First-principles data

## KHg (001) surface (space group #2)
r2SCAN meta-GGA results
work function φ: 1.97 eV

## Ba2SrPd (031) surface (space group #62)
r2SCAN meta-GGA results
work function φ: 2.54 eV

## Mn5Co6Si (101) surface (space group #71)
r2SCAN meta-GGA results
work function φ: 4.26 eV

## Sc6Rh2Al (011) surface (space group #71)
r2SCAN meta-GGA results
work function φ: 3.89 eV

## La3Si (space group Pnma), (111) surface
DFT (PBEsol) results
work function φ: 2.64 eV

## La5Pb4 (010) surface (space group #62)
r²SCAN+rVV10 results
work function φ: 4.18 eV

## Zr2BN (100) surface (space group #141)
r2SCAN meta-GGA results
work function φ: 3.88 eV

## NiCuSb2 (space group P-3m1), (02-21) surface, no spin
r2SCAN meta-GGA results
work function φ: 4.62 eV

## ZrSb2 (space group Pnma), (101) surface
r2SCAN meta-GGA results
work function φ: 4.13 eV

## MgTaRh2 (103) surface (space group #123)
r2SCAN meta-GGA results
work function φ: 4.14 eV

## antiperovskite Sc3AlC (space group Pm-3m), (110) surface
DFT (PBEsol) results
work function φ: 2.56 eV

## BaPd3Cu2 (20-21) surface (space group #191)
DFT (PBEsol) results
work function φ: 3.67 eV